Within PET-OMat-S (machine-learned potential), Sn$_2$InNi$_2$ [No. 156] (remark: without LO-TO splitting) is found to have a highest-frequency Γ mode without LO–TO splitting of 187 1/cm. Within SevenNet-0 (machine-learned potential), AlSc$_3$ [No. 221] is found to have a bulk modulus K of 64 GPa. Within MACE-MPA-0 (machine-learned potential), ordered Mo$_{0.25}$W$_{0.75}$Te$_2$ [No. 9] (remark: doubtful: it includes the strain energy of another functional's geometry) is found to have an enthalpy of formation of -0.17 eV atom⁻¹. Ca2CrO4 [I4/mmm] was studied in DFT-LDA (remark: doubtful: it includes the strain energy of another functional's geometry), where its enthalpy of formation equals -2.95 eV atom⁻¹.